Simulation summary

Q: What does RPBE//r²SCAN+rVV10 give for the reaction Si-H* + Mn(EtCp)2 → Si-Mn(EtCp)* + EtCpH (ligand exchange on a hydrogen-ended surface) on H-terminated Si(100)-(2×1) with one H per dimer atom (1.18 nm² slab cell) (remark: not checked against measurements; the path was followed in a higher electronic state)?
A: The E<sub>des</sub> of the gaseous product is -0.21 eV.

Task: estimate the RPBE//r²SCAN+rVV10 result for the etch step (*F)(*NH)AlF2 → the surface without it + AlF3(g) (AlF3 leaving; once the site has reacted with 3 HF) on bare AlN(10-10) (0.93 nm² cell) (remark: not checked against measurements).
Answer: desorption energy of the gas-phase product 2.98 eV

Task: estimate the HSE06-D3(BJ)//r²SCAN+rVV10 result for the etch step (*N)2(*NH)SiCl + HF(g) + H2O(g) → (*N)2SiClF···*NH2 + H2O(g) (HF adding across the Si-N back bond (to *NH), with H2O as the proton's relay) on (0001)-oriented β-Si<sub>3</sub>N<sub>4</sub> covered by NH<sub>2</sub> and NH species at respective areal densities of 6.0 and 6.0 per nm² (periodic slab with a lateral area of 1.50 nm²) (remark: not checked against measurements; includes a rearrangement after desorption; other bonds change too).
Answer: desorption energy of the gas-phase product -1.14 eV